monoclinic Pr₃Si₂S₈Br [C2/c] | r2SCAN meta-GGA (remark: 4f levels left out) | calculated least direct gap: 3.13 eV
rhombohedral CsIn₂AcI₆ [R3] | r2SCAN+rVV10 | volume: 50.2 Å³ per atom
orthorhombic ScNiPtCu [Pmmm] | r2SCAN meta-GGA (remark: metallic, and in good metals electrons carry most of the heat) | electronic thermal conductivity by Wiedemann Franz at 300 K: 48 W/(m K) | bulk over shear modulus: 2.41 | longitudinal sound speed: 4.91 km/s | transverse sound speed: 2.54 km/s | mean sound speed: 2.84 km/s | Debye temperature: 352 K | minimum lattice thermal conductivity: 0.96 W/(m K)
monoclinic Ba₃Ga₂Ge₄ [C2/m] | r2SCAN meta-GGA | mean Bader basin volume (Ba): 28.8 Å³ | mean Bader basin volume (Ga): 24.5 Å³ | mean Bader basin volume (Ge): 28.8 Å³